First-principles data

[r²SCAN+rVV10] Hg₂CdTe₃ (Cc), (0 1 0) face: γ_surf = 0.29 J/m^2
[r²SCAN] Hf₄NbN₅ (R3m), (01-18) face: γ_surf = 1.77 J/m^2
[r²SCAN] Fe₂Co₅Ge (Pbam), (0 3 1) face: γ_surf = 2.18 J/m^2
[r²SCAN+rVV10] Ag₂CdSiSe₄ (I-42m), (0 0 1) face: γ_surf = 0.36 J/m^2